Simulation summary

NbRh₂Pd [P4/mmm], Zn-on-Pd substitution, on 1 of 8 sublattice sites by DFT (PBEsol) → energy of substitution -0.07 eV
Ti₂CoCu [P4mm], Sc-on-Ti substitution (next to 2 Co, 4 Cu and 8 Ti), on 1 of 16 sublattice sites by r2SCAN meta-GGA → energy of substitution 0.24 eV